## Ti23SbAl8C16 in P3m1
r2SCAN-L results
density of states within about 0.4 eV of the Fermi energy: 0.339 states/eV per atom